DFT results

* triclinic H1 I3 (space group P-1), (111)-oriented surface: r2SCAN+rVV10 surface energy σ 0.2 J/m²
* TiSnF6 (space group Fm-3m): the RPA on the bulk modulus (on r2SCAN's orbitals) bulk modulus in the random-phase approximation 56.6 GPa